Simulation summary

LAK on r²SCAN geometries predicts that a Zn atom (bonded to 5 O at 2.00 to 2.20 Å) in a-In–Ga–Zn–O with cation ratio In:Ga:Zn = 4:1:1 (defect-free, melt-quenched sample 6) (remark: such values missed their lab check; a learned potential made the glass) has a C_Q(⁶⁷Zn) of -12.2 MHz.
r²SCAN predicts that the P–vacancy complex (P_N–v_Ga) in GaN (overall spin moment 1 μB when the defect charge is 0, 0 μB when it is -1) (remark: the same atoms are lower as another defect; it has rearranged away from the named sites; one charge would lose its carrier to a band; such values missed their lab check) has a relaxation energy in charge state 0, from the equilibrium geometry of charge state -1 of 1.93 eV.
ωB97X-D3(BJ) gives the transition state of the gas-phase abstraction Rh(MeCp)(chd) + O → Rh(cyclo[C(CH2)CHCHCHCH])(chd) + OH (triplet path; chd: 1,3-cyclohexadiene) a d(C–H) of the breaking bond of 1.36 angstrom, a Mayer bond order of the breaking C–H bond of 0.54, a r_O–H (forming bond) of 1.22 angstrom and a Mayer bond order of the forming O-H bond of 0.48.
PBEsol on rescaled r²SCAN geometries predicts that a freestanding 1.13-nm-thick (101)-oriented thin film of TiAl₃ [I4/mmm] (tI8 D0₂₂ lattice, 13-layer slab cut 0.87 Å above the next Al layer, Al termination top and bottom) (remark: not checked against measurements) has an energy ΔE above the bulk crystal at T = 0 K with Al metal as the reservoir for atoms in excess of stoichiometry of 0.292 eV per atom and a 0 K surface excess energy per nominal area with a metallic Al reservoir for off-stoichiometric atoms of 1.70 J m-2.
rev-vdW-DF2 with HSE06 band edges predicts that Gd on the Y site in yttrium aluminum garnet (Al₅Y₃O₁₂) (atoms exchanged with reservoirs of the pure elements) (remark: the guest's 4f shell is frozen; not checked against measurements) has a formation energy for EF in the middle of the band gap of 0.36 eV and a preferred defect charge q with the electron chemical potential at mid-gap of 0.00 e.
RPBE//rev-vdW-DF2 predicts that Ru(C2H5)Cp(CO)2* → Ru(CH3CH)Cp(CO)2* + H* on Ru(0001) precovered with 7.5 CO per nm² (simulation cell of 1.59 nm² in the surface plane) has a transition-state energy referenced to the vapor-phase reactant of 2.07 eV and a TS energy shift, covered minus clean surface, gas-referenced of 1.95 eV.
PBEsol ΔSCF on r²SCAN+rVV10 geometries predicts that an I atom (bonded to Si, and to Si of the surface) of intact adsorbed SiI4 on bare NiSi(010), in the setting Pnma, whose b is the shortest axis (coverage 0.89 per nm²) (remark: its lab check passed, but had no case like this; the thin slab distorts; the surface is metastable, as it has a lower form; partly dissociated, with a bond stretched by over 18%; at best metastable, as a reacted form is lower) has an I 3d5/2 core-level binding energy (CLBE, Fermi-level reference, aligned to one measured peak) of 619.84 eV.
PBEsol ΔSCF on r²SCAN geometries predicts that the In–Li complex (In_Ge–Liᵢ) in Ge (at the measured lattice, charge 0, atom: Li with 9 Ge at 2.57 to 2.87 Å and 1 In at 2.59 Å, part of the defect) (remark: such values missed their lab check, which had only other elements; one k-point can split like atoms by about 0.3 eV) has a Li 1s core-level binding energy shift relative to interstitial Li in charge state +1 of -0.31 eV.
r²SCAN on r²SCAN+rVV10 geometries predicts that a surface Cu atom (bonded to O, and to Cl of the adsorbate; 0.7 Å below the adsorbate-free surface's top heavy atom; Cu-O 1.85 Å, Cu-adsorbate Cl 2.10 Å) beside reacted SiCl4 (split into Cl3Si (on Cu and O) and Cl (on Cu)) on bare Cu2O(111) (coverage 0.81 per nm²) (remark: another termination may be more stable; the surface is metastable, as it has a lower form; includes a rearrangement of the slab; other products may be lower) has a ground-state Bader charge of Cu of 0.50 e and a Bader atomic charge q(Cu) in the core-hole final state, hole charge counted of 1.04 e.
r²SCAN predicts that Mn at the Mo(110)/Ti(0001) coincidence interface (most favorable interstitial site, one solute per 1.05 nm² of interface, 15:14 coincidence of surface cells, twist angle 0.4°, in-plane strains of 1.4% and -0.6% in Ti) (remark: not checked against measurements; an idealized interface, with no sites tried inside the Ti; the partner has distorted) has an E_seg relative to a substitutional site in bulk Mo (negative if bound) of -1.00 eV.
G0W0@ωB97X-D3(BJ)//ωB97X-D3(BJ) predicts that gaseous TaHCl (name: chlorohydridotantalum) (remark: not checked against measurements; a ground state's spin is unsure) has an ionisation energy of occupied level 1, counted from the highest, degenerate levels grouped of 7.7 eV, an ionisation energy of occupied level 2, counted from the highest, degenerate levels grouped of 8.6 eV, an ionisation energy of occupied level 3, counted from the highest, degenerate levels grouped of 10.9 eV, an ionisation energy of occupied level 4, counted from the highest, degenerate levels grouped of 11.1 eV, an ionisation energy of occupied level 5, counted from the highest, degenerate levels grouped of 12.3 eV and an ionisation energy of occupied level 6, counted from the highest, degenerate levels grouped of 13.5 eV.
r²SCAN-D4//ωB97X-D3(BJ) gives the post-reaction complex of the ligand exchange CoCl₂ + SiH₂I₂ → CoClI + SiH₂ClI in the gas phase (total spin 3/2) (remark: not checked against measurements) a H_rel (298 K, separated reactants as zero) of -80.8 kJ mol⁻¹.